First-principles data

Formula	System	Theory	Remark	Result
surface reaction CH3CH2I_ads → CH3CHI_ads + H_ads on Ru(0001) with 5.9 × 10¹⁴ cm⁻² of preadsorbed CH3	1.02 nm² surface supercell	harmonic transition-state theory on RPBE//rev-vdW-DF2	an adsorbed state may be short-lived; the barrier may be too high, as the path starts above the reactants' lowest state	lg(k_rev/s⁻¹) at 300 °C, site-normalised, unit coverages 7.0
YAG (Al5Y3O12)	Ni_{Y} defect	r²SCAN	this charge state isn't settled	nearest-neighbour Ni–O distance, charge state +4 1.85 Å; Ni off-site displacement, q = +4 0.65 Å; nearest-neighbour Ni–O distance, charge state +2 1.90 Å; Ni off-site displacement, q = +2 0.71 Å; nearest-neighbour Ni–O distance, charge state +1 1.92 Å; Ni off-site displacement, q = +1 0.70 Å
clean anatase TiO2(101) surface	ordered monolayer of the thiol C6H5F9S (R-SH → RS* + H*, R = 1H,1H,2H,2H-perfluorohexyl, H* on a surface anion), coverage 2.58 molecules nm⁻², 1 per surface cell	r²SCAN+rVV10 on rev-vdW-DF2 geometries	not checked against measurements; protons moved, so the layer isn't quite the equation's product	ΔE_rxn per molecule (vs uncoated surface + gas, negative if favourable) -1.42 eV
cyclo[CH2CH2CH2CH2CHCH]* → cyclo[CH2CH2CH2CHCHCH]* + H* on Pt(111)	-	r²SCAN+rVV10//rev-vdW-DF2	the same calculation in rev-vdW-DF2 missed its lab check	transition-state energy relative to the adsorbed reactant 0.50 eV; transition-state energy relative to the gas-phase reactant -1.34 eV
a-InGaZnO (In:Ga:Zn = 2:3:1)	O atom (bonded to 2 Ga; 3.41 Å from the defect) at interstitial H (charge -1; as a hydroxyl; nearest metals Ga at 2.5 Å, In at 2.7 Å, In at 2.8 Å, In at 3.0 Å and Ga at 3.0 Å)	r²SCAN	such values missed their lab check; a learned potential made the glass; it may ionize in a larger cell; metals trap two of the electrons, and in HSE06 such forms are almost never as stable as charge +1	¹⁷O NMR quadrupolar coupling parameter C_Q -5.70 MHz; asymmetry parameter η of the electric field gradient tensor 0.49
a-InGaZnO (In:Ga:Zn = 3:2:1)	In atom (neighbours O at 2.01, 2.05, 2.07, 2.25 and 2.44 Å; nearest metal In at 3.06 Å; 2.28 Å from the defect) at an O vacancy (charge +2; the missing O was bonded to 3 In and 1 Ga; nearest metals In at 2.3 Å, In at 2.4 Å, Ga at 2.4 Å, In at 2.5 Å and Ga at 3.7 Å)	r²SCAN	such values missed their lab check, which had only other elements; a learned potential made the glass	¹¹⁵In quadrupolar coupling constant C_Q -341 MHz; asymmetry parameter η of the electric field gradient tensor 0.62
a free-standing (001) film of 6 cation layers cut from polar orthorhombic (Pca21) HfO2	polar axis c, with 2 HCl taken up on each face per 26 Å² cell, faces named by its polarization as cut	r²SCAN+rVV10	not checked against measurements; the film left that phase as it relaxed, and what it became depends on the search	surface excess energy per unit area relative to the parent crystal and gaseous HCl at 0 K, averaged over both sides -0.136 J m-2; E − E_ref (ref.: bulk monoclinic P21/c with isolated HCl at 0 K) 7.8 meV per cation
LiF surface with (100) orientation	ligand transfer F* + Hhfac → hfac* + HF, which hands hfac to a top Li atom (originally bonded to 5 F), surface unit cell of 1.18 nm²	RPBE//r²SCAN+rVV10	not checked against measurements; the product has a lower form	ΔE (separated reactants → separated products) 1.64 eV